First-principles data

melt-quenched amorphous InGaZnO4 (quench rate 3 K/ps), O atom (bonded to 2 In, 1 Ga and 1 Zn at 1.98 to 2.26 Å), quenched sample no. 4, free of defects; r²SCAN with semicore states (remark: such values missed their lab check; a learned potential made the glass); ¹⁷O quadrupole coupling C_Q (eQV_zz/h) 2.77 MHz